compound; space group; system; theory; remark; result; experiment
Cs2AgYCl6; Fm-3m; -; WC; -; hole mass (harmonic mean over directions) 0.809 m_e; -
MnFeAs; No. 189; -; SCAN; -; "density of states within about 0.2 eV of the Fermi level 0.301 states/eV per atom; spin polarisation near the Fermi level 62.96 %; largest spin moment on one atom 3.515 μB"; MnFeAs (P4/nmm): ordered moment 3.6 μB (for Mn, neutron diffraction)
cubic perovskite potassium nickel trifluoride; No. 221; biaxial ε_∥ = -0.75%, (001) plane; PBEsol; not the ground state; largest spin moment on one atom 1.725 μB; unstrained KNiF3 (cubic, Pm-3m): ordered moment 2.2 μB (for Ni, 4.2 K)
Ga2SeS; No. 187; (0001) plane strained biaxially by -3.6%, remaining dimensions unchanged; LDA; -; electron effective mass 0.40 electron masses; -
B1 neodymium monosulfide; -; -; SCAN; -; magnetic moment 1.8 μB per atom; -
In2GaSe3; -; freestanding sheet, uniaxial Δa/a_0 = +1%, with a the shortest lattice vector; GLLB-SC; -; hole mass (harmonic mean over directions) 3.408 m_e; -
hcp Mg; P63/mmc; -; PBE+D3; -; density of states within about 0.2 eV of the Fermi level 0.421 states/eV per atom; -
Al3GaS6; No. 146; -; LDA; -; hole mass (harmonic mean over directions) 0.662 m_e; -
rutile TiO2; P42/mnm; +0.75% biaxial strain in the (001) plane; PBE; -; lowest optical phonon at the zone centre (negative if imaginary) -119.6 cm⁻¹; -
MgAgAs-type ScAuSn; -; +3% [001] uniaxial strain; LDA; doubtful: the gap is so narrow that the bands may be crossed or inverted; computed band gap 0.1 eV; -
BaMg2Pb2; No. 129; biaxial ε_∥ = -0.75%, (001) plane; PET-OMat-S (machine-learned potential); -; "energy relative to the unstrained cell 0.628 meV/atom; mean in-plane stress, positive in tension -0.427 GPa"; -
InBSb2; No. 160; -; PBE; -; "density of states within about 0.2 eV of the Fermi level 0.206 states/eV per atom; mean Fermi velocity 4.284 10⁵ m/s"; -
GeSn3O8; No. 10; -; PBEsol+U; -; electron effective mass 0.18 electron masses; -
MgZn2O3; C2/m; -0.75% biaxial strain in the (001) plane; MACE-MPA-0 (machine-learned potential); -; volume 10 Å³ per atom; -
TaMo3CN; No. 8; biaxial ε_∥ = +0.75%, (001) plane; r2SCAN; -; volume 13 Å³ per atom; -
α-GeTe; R3m; -; PBE; -; "lattice constant a 4.219 Å; lattice constant c 10.86 Å; density 5.957 g/cm³; mean distance to the nearest neighbour 2.847 Å; shortest distance from Ge to its first shell of neighbours 2.847 Å; longest distance from Ge to its first shell of neighbours 2.847 Å"; a = 4.17, c = 10.71 Å (rhombohedral), density 6.19 g/cm³ (298 K)